Calculated properties

Crystal	Symmetry	System	Theory	Result
ScPd2In2	P-3m1	(0001) surface, 16.4 Å film	HSE06	density of states within about 0.2 eV of the Fermi level 0.321 states/eV per atom
rhombohedral CrScAs2	R-3m	(11-20) face, 7.5 Å thick	r2SCAN	density of states within about 0.2 eV of the Fermi level 0.417 states/eV per atom; spin polarisation near the Fermi level 41.87 %; largest spin moment on one atom 3.647 μB
ε1-copper germanide	Pmmn	(100) face, 8.3 Å thick	r2SCAN	density of states within about 0.2 eV of the Fermi level 0.258 states/eV per atom
trigonal Bi2La3S	P-3m1	-	r2SCAN+SOC	density of states within about 0.2 eV of the Fermi level 0.398 states/eV per atom
Sc5In2Al	I4/mmm	(100) surface, 11.1 Å film	HSE06	density of states within about 0.2 eV of the Fermi level 0.832 states/eV per atom
orthorhombic CoZrGe	Pnma	(010) face, 5.8 Å thick	optPBE-vdW	density of states within about 0.2 eV of the Fermi level 0.783 states/eV per atom
tetragonal Zr2N	I4_1/amd	(001) face, 7.1 Å thick	HSE06	density of states within about 0.2 eV of the Fermi level 0.339 states/eV per atom
AlNiLaMg	-	film, in (110) orientation,, roughly 8 angstroms thick, using the ordered phase's crystallographic axes, outermost aluminum atoms replaced by thallium	HSE06	density of states within about 0.2 eV of the Fermi level 0.583 states/eV per atom